First-principles data

Within rev-vdW-DF2, a sheet of Pb3SO6 in P21/m (1 layer) is found to have a ΔE_f of -1.40 eV per atom.
A sheet of Bi4Sb2Te9 was studied in DFT-PBEsol, where its ΔE_f equals -0.15 eV per atom.
Within DFT-PBE, Hf2Sn2PtSe10 in P3m1 (remark: doubtful: it includes the strain energy of another functional's geometry) is found to have a ΔE_f of -0.74 eV per atom.
Within DFT-PBE, ZnCdSn2O6 in R3 is found to have a ΔE_f of -1.46 eV per atom.
ordered GaP0.6As0.4 in I-4m2, No. 119 was studied in PBE+D4 (remark: doubtful: it includes the strain energy of another functional's geometry), where its ΔE_f equals -0.37 eV per atom.
Within DFT-PBE, CdZnSnGeO6 in R3, No. 146 is found to have a ΔE_f of -1.46 eV per atom.
Within DFT-r2SCAN, Li2Si in R-3m, No. 166 (remark: doubtful: it includes the strain energy of another functional's geometry) is found to have a ΔE_f of -0.23 eV per atom.
Within DFT (LDA), Pt2Mo-type VNi2 in Immm, No. 71 is found to have a ΔE_f of -0.28 eV per atom.
Cr2CO in P-6m2, No. 187 was studied in AM05 (remark: doubtful: it includes the strain energy of another functional's geometry), where its ΔE_f equals -0.69 eV per atom.
Within PET-OMat-S (machine-learned potential), Zn2Cd3SSe2Te2 in Cm, No. 8 is found to have a ΔE_f of -0.56 eV per atom.
Within DFT-PBE, YB6 in Pm-3m, No. 221 is found to have a ΔE_f of -0.40 eV per atom.
Hf2ZrTi2N5 in Imm2, No. 44 was studied in DFT-PBEsol, where its ΔE_f equals -1.94 eV per atom.